First-principles data

1. zinc selenide, substitutional Bi impurity at the Zn site (Bi_Zn): HSE06 r_min(Bi–Se), charge state q = +1 2.75 Å, displacement of Bi from the lattice site in charge state +1 0.13 Å, r_min(Bi–Se), charge state q = 0 2.74 Å, displacement of Bi from the lattice site in charge state 0 0.86 Å